At the HSE06 hybrid DFT level, a (100) slab of AgZnVO4 in I-4 (7.6 Å film) shows an ionization potential of 7.9 eV.

At the HSE06 hybrid DFT level, a (001) slab of VIr2Al8 in Immm (5.5 Å film) (remark: doubtful: it includes the strain energy of another functional's geometry) shows a surface energy of 2.2 J/m².

At the MS-PBEl level, a neutral Zn interstitial (Zn_{i}) in ScPtZn in Cmcm (36-atom cell) shows a density of states within about 0.4 eV of the Fermi level of 0.439 states/eV per atom.

According to HISS, K3Na3Pt3SbTe5 in Cm (close pair) (remark: doubtful: it includes the strain energy of another functional's geometry) has an interaction energy of the pair (negative for attraction) of -0.242 eV.

According to TM, luzonite Cu3AsS4 has a density of states within about 0.4 eV of the Fermi level of 0.203 states/eV per atom.

At the HSE06 hybrid DFT level, ZrTa3C4 in I4/mmm shows a density of states within about 0.4 eV of the Fermi level of 0.247 states/eV per atom.

According to r2SCAN-L, a neutral Pd vacancy (site 4 of 4) in Mg2TaPd9 in P4/mmm (24-atom cell) has a density of states within about 0.4 eV of the Fermi level of 0.641 states/eV per atom.

At the HSE06 hybrid DFT level, N substituting for O (site 5 of 6) in Cd3InGaO6 in R3m (4.17% N) shows a calculated widest gap near the Fermi level of 1.261 eV, a calculated gap between filled and empty levels of 1.261 eV, a net spin moment of the cell of 1 μB and a largest spin moment on one atom of 0.662 μB.

According to SOGGA, a (010) slab of Zr3Ti2N5 in Immm (4.4 Å film) (remark: doubtful: it includes the strain energy of another functional's geometry) has a surface energy of 1.7 J/m².

At the r2SCAN+D3(BJ) level, a neutral Al vacancy (V_{Al}) (next to 4 P) in Ga2Al2P3As in P3m1 (32-atom cell) (remark: doubtful: the moment doesn't fit the electron count, so bands are partly filled on this k-mesh) shows a net spin moment of the cell of 1.222 μB and a largest spin moment on one atom of 0.396 μB.

According to AM05+U+SOC, Fe substituting for Mg in Mg2GeO4 in Fd-3m (1 in 16) has a net spin moment of the cell of 3.999 μB, a largest spin moment on one atom of 3.713 μB and a largest orbital moment on one atom, in size of 0.005 μB.

At the r2SCAN meta-GGA level, a neutral Bi-on-Zr antisite (site 1 of 2) in Zr3Ni4Bi2Sb2 in Fmm2 (33-atom cell, from the pure elements) shows a defect formation energy of 3.6 eV.

At the DFT (PBEsol) level, NiSnTe4 in P2/m shows a lattice constant a of 5.302 Å, a lattice constant b of 4.018 Å and a lattice constant c of 7.223 Å.

At the r2SCAN meta-GGA level, Mg4Pd3Au in R-3m shows an energy of formation of -0.7 eV per atom.

According to DFT (PBEsol), the (110) surface of TiRhCoSn in F-43m (6.5 Å film) (remark: not the ground state) has a work function of 4.4 eV.

At the PBEsol+DMFT level, Ru replacing Mn (Ru_{Mn}) in MnGa4 in R-3m (1 in 6) shows a largest lasting moment of a d shell in the paramagnet of 0.792 μB and a largest instantaneous moment of a d shell of 2.026 μB.